Calculated properties

formula & symmetry & system & method & remark & result \\
\hline
α-cristobalite SiO$_2$(101) slab bearing 4.9 single silanols (≡Si-OH) per square nanometer of surface & - & band of the wag of CH2 bonded to two C (mixed with the bend of CH bonded to two C and Ir; C-C stretch of CH2 bonded to two C; the higher in wavenumber of 2 such; one mode per cell) at the reacting site after the step O-H* + Ir(MeCp)(chd) → O-Ir(chd)* + MeCpH (chd = 1,3-cyclohexadiene), cell area 1.6 nm² & r2SCAN+rVV10 & such values missed their lab check in r2SCAN+rVV10; the product may have lower forms & harmonic vibrational wavenumber ν̃ 1351 1/cm; harmonic band position after H → D exchange 1170 1/cm \\
monoclinic HfO2 & P21/c & F on O's site next to Zr on Hf's site, charge +1, on the O site with 3 Hf at 2.04 to 2.14 Å, atom: Zr with 6 O at 2.04 to 2.22 Å and 1 F at 2.30 Å, part of the defect & r2SCAN ΔSCF & such values missed their lab check, which had only other elements & Zr 3d core-level binding energy shift relative to substitutional Zr on the Hf site in charge state 0 0.44 eV; initial-state Zr 3d binding-energy shift with respect to the Zr_Hf defect with charge 0 0.41 eV; final-state screening term in ΔE$_B$(Zr 3d) relative to Zr_Hf(q = 0) 0.03 eV \\
Al$_2$O$_3$ (aluminum oxide) & No. 167 & cleavage fracture on a (01$\bar{1}$2) plane decorated with Ca_Al substitutional defects, corundum-type structure, 2.05 Ca per nm² or 1 per 2 primitive cells of the plane, neutral cell, cut between atomic planes 1.35 Å apart, with O outermost on both sides & r2SCAN+rVV10 on r2SCAN geometries & not checked against measurements; may depend on the slab's thickness & relaxed ΔW$_{sep}$ per Ca atom (bulk-to-surface E$_{seg}$, negative if embrittling) -3.14 eV; relative change in relaxed W$_{sep}$ vs. the pure crystal -23.4 %; Griffith work of fracture after relaxation (both fracture surfaces together) 3.37 J/m2 \\
aqueous Si-O bond scission in Si(NH$_2$)$_2$(OH)-OSiH$_3$, a silicon oxynitride cluster, by 2 HF & - & 3 additional explicit water molecules, 1 M preassociated etchant, associative pathway & r2SCAN-D4/SMD//B3LYP-D4 & this method missed its lab check; the change with temperature is unreliable; probably overstates the barrier, as another protonated group would leave first & log10 of the reaction rate per bond in 1/s from the Eyring equation at 80 °C with the preassociated etchant complex at 1 M 0.5 \\